First-principles data

- pristine Rh(111), surface Rh atom (bonded to 9 Rh, and to F of the adsorbate; level with the adsorbate-free surface's top heavy atom; one of 5 alike) beside the adsorbed product of the step WF6 → WF5* + F*, adsorption density 1.01 nm⁻²: r2SCAN+rVV10 (remark: the product may have lower forms) shortest bond length Rh-Rh 2.63 Å, longest bond length Rh-Rh 2.72 Å, bond length Rh-F (to the adsorbate) 2.24 Å